{"formula": "CoFe₃O₁₆P₄", "sg": "Pm, monoclinic", "xc": "PBEsol+DMFT at 600 K, paramagnetic", "largest instantaneous local moment along one axis by DMFT [μB]": 4.77, "paramagnet's largest lasting local moment along one axis by DMFT [μB]": 4.74, "gap of the paramagnet by DMFT [eV]": 4.2}
{"formula": "CoO₂Pt", "sg": "R3̄m, rhombohedral", "xc": "the RPA on the volume (on r²SCAN's orbitals)", "volume by the RPA [Å³ per atom]": 10.36}
{"formula": "Al₂NbTi₃", "sg": "P3̄m1, trigonal", "xc": "PBEsol", "bulk modulus [GPa]": 133}
{"formula": "Na₃O₄V", "sg": "Pmn2₁, orthorhombic", "xc": "the RPA on the volume (on PBEsol's orbitals)", "volume by the RPA [Å³ per atom]": 14.85}
{"formula": "NaPr2RuO6", "sg": "P21/c", "xc": "r²SCAN+rVV10", "density [g/cm³]": 6.45, "energy above competing phases [meV/atom]": -43}
{"formula": "Al₂Ba₃P₄", "sg": "Pnma, orthorhombic", "xc": "r2SCAN", "computed band gap [eV]": 1.6}
{"formula": "AsCuF₇", "sg": "Imma, orthorhombic", "xc": "spin-polarised G₀W₀@HSE06", "margin from the conduction edge up to the lowest empty d level by G0W0 from HSE06 [eV]": 0.00}
{"formula": "beta-CdP₂", "sg": "P4₃2₁2, tetragonal", "xc": "AMSET (on r²SCAN's bands)", "mobility of electrons in the cell [cm²/(V s)]": 91.9, "mobility of holes in the cell [cm²/(V s)]": 50.0}
{"formula": "beta-Li₂O₃Ti", "sg": "C2/c, monoclinic", "xc": "an optimally tuned hybrid (PBE-based)", "computed excess of the least direct gap over the band gap, by the optimally tuned hybrid [eV]": 0.20, "tuned share of exact exchange at short range [%]": 24.9, "spread of the Wannier function that it's tuned on [Å²]": 1.04}
{"formula": "Sb₂Se₂Te", "sg": "R3m, rhombohedral", "xc": "derived from diffusion Monte Carlo on cohesion (with LDA's fixed nodes) and from the RPA on formation and cohesion (on r²SCAN's orbitals)", "shortfall of the RPA's cohesive energy [eV per atom]": 0.11}
{"formula": "La₃PdRh", "sg": "P2₁/c, monoclinic", "xc": "r2SCAN", "energy of formation [eV per atom]": -0.7}
{"formula": "AsSi", "sg": "R3m, rhombohedral", "xc": "r2SCAN", "net moment [μB per atom]": 0.0}
{"formula": "hexagonal BH₄Li", "sg": "P6₃mc, hexagonal", "xc": "HSE06", "computed least direct gap [eV]": 8.48}
{"formula": "L12 CoNi3", "sg": "Pm-3m", "xc": "the RPA on formation and cohesion (on r²SCAN's orbitals)", "cohesive energy by the RPA [eV per atom]": 4.27}
{"formula": "CoNi₅S₈", "sg": "R3̄m, rhombohedral", "xc": "r2SCAN", "bulk modulus [GPa]": 129}
{"formula": "AuDyGe", "sg": "P6₃mc, hexagonal", "xc": "r2SCAN", "density [g/cm³]": 11.54, "energy above competing phases [meV/atom]": -99, "states at Fermi level [per eV per atom]": 0.12}